{"compound": "wolframite-type magnesium tungstate", "space_group": "#13", "method": "RPBE", "highest zone-centre mode frequency (LO/TO splitting included) [cm⁻¹]": 871}
{"compound": "rock-salt europium selenide", "space_group": "#225", "method": "RPBE", "remark": "the same as without the splitting, since it is a metal in RPBE", "highest zone-centre mode frequency (LO/TO splitting included) [cm⁻¹]": 119, "observed": "zone-centre LO phonon = 176 cm⁻¹ (cubic, 4.2 K, Raman scattering)"}